{"formula": "NiAsP", "sg": "P2₁/c, #14", "xc": "r²SCAN", "ε2^inter(0.5 eV)": 19, "ε2^inter(0.75 eV)": 12, "ε2^inter(1 eV)": 14, "ε2^inter(1.25 eV)": 24, "ε2^inter(1.5 eV)": 24, "ε2^inter(2 eV)": 31}
{"formula": "Au₂Al", "sg": "Cmc2₁, #36", "xc": "r²SCAN", "ε2^inter(3 eV)": 10, "ε2^inter(5 eV)": 4.5}
{"formula": "HgInCl", "sg": "I4/mmm, #139", "xc": "r2SCAN+rVV10", "ε2^inter(3 eV)": 16, "ε2^inter(5 eV)": 4.4}
{"formula": "PtRhSe4", "sg": "P2/m", "xc": "r2SCAN+rVV10", "ε2^inter(3 eV)": 15, "ε2^inter(5 eV)": 6.0}